First-principles data

β-Si3N4(0001) with 6.0 NH2 and 6.0 NH per nm², reaction N-SiH(NMe2)2* + NH3 + NH3 → N-SiH(NH2)(NMe2)* + HNMe2 + NH3 (co-reactant's ligand exchange; following N-H* + SiH(NMe2)3 → N-SiH(NMe2)2* + HNMe2; the grafted Si is bonded to one NH of the surface), 1.50 nm² cell; r2SCAN+rVV10 (remark: not checked against measurements); ΔE_coads, both molecules before reaction, negative if bound: -0.72 eV; E_rxn (non-interacting reactants to non-interacting products): 0.26 eV; ΔE_rxn (separated reactants → separated products, best site found): 0.08 eV; net energy change for adsorption plus surface reaction, starting from separated reactants and excluding product desorption: -0.50 eV; desorption energy of both products into the gas phase: 0.76 eV
a-SiO₂ (1.4 free OH nm⁻²), etch step (*O)3Si(OH) + HF(g) + NH3(g) → (*O)3SiF + H2O(g) + NH3(g) (HF replacing OH, with NH3 as the proton's relay), at the Si that starts bonded to O at 1.62, O at 1.64, O at 1.64 and O at 1.66 Å, whose 1.62 Å bond breaks, 1.45 nm² cell; r2SCAN+rVV10 (remark: not checked against measurements; one patch of a glass that a learned potential made; one site of one small amorphous model; the surface is metastable, as it has a lower form); E_coads (both molecules before reaction, negative when bound): -2.17 eV
monoclinic HfO₂(001), hydroxylated, with 7.6 bridging OH groups per square nanometre, etch step *Hf + *OH + HF(g) + HF(g) → *Hf-F + HF(g) + H2O(g) (HF turning OH into H2O, with a second HF as the proton's relay), 1.06 nm² cell; HSE06-D3(BJ)//r2SCAN+rVV10 (remark: not checked against measurements); E_coads of both molecules before reaction (negative if bound): -1.20 eV; energy of the separated products relative to the separated reactants: 0.19 eV; ΔE_rxn (separated reactants → separated products, most favourable site found): -0.40 eV; energy change from the separated reactants to the products as adsorbed, desorption not included: -1.64 eV
amorphous Ta2O5 with 4.7 OH per nm², etch step *Ta + *OH + HF(g) + HF(g) → *Ta-F + HF(g) + H2O(g) (HF turning OH into H2O, with a second HF as the proton's relay), at a site with one Ta that starts bonded to O at 1.88, O at 1.89, O at 1.90, O at 1.91 and O at 2.05 Å, 1.27 nm² cell; rev-vdW-DF2//r2SCAN+rVV10 (remark: not checked against measurements; one patch of a glass that a learned potential made; the surface is metastable, as it has a lower form); E_coads (both molecules before reaction, negative when bound): -1.34 eV; E_rxn (non-interacting products minus non-interacting reactants): -0.41 eV; reaction energy ΔE at the most favourable site found (isolated reactants to isolated products): -0.52 eV; energy of reaction from infinitely separated reactants to surface-bound products prior to desorption: -1.60 eV; E(both gaseous products desorbed) − E(both adsorbed): 1.19 eV
chlorine-covered rutile TiO₂(110) with 2.6 on-top and 2.6 bridge-site Cl atoms per nm², etch step *TiCl2 + *O + HF(g) + HF(g) → *TiCl2-F + *O-H + HF(g), where F is shared with Ti (HF splitting its H-F bond over TiCl2 and O, with a second HF as the proton's relay), at a site where one Ti atom starts bonded to O at 1.83, O at 1.84, O at 1.96, O at 2.01, Cl at 2.47, Cl at 2.50 Å, 1.15 nm² cell; RPBE//r2SCAN+rVV10 (remark: not checked against measurements; includes the strain of a crowded layer; sensitive to the slab's thickness); E_coads of both molecules before reaction (negative if bound): -0.43 eV